Calculated properties

Crystal & Case & Theory & Remark & Solution energy (taking up wurtzite BeO and giving off rutile TiO2) [eV per Be] & Magnitude of the doping-induced change in the vacuum-level step [eV] \\
\hline
free-standing slab model of the anatase (I41/amd) TiO$_2$ (101) surface containing 6 cation layers & (2×1) slab cell, clean, 1 Be-for-Ti substitution and 1 V_O per 39 Å² surface unit cell, dopants at the slab centre & PBEsol on r2SCAN+rVV10 geometries & not checked against measurements & 2.170 & 0.18 \\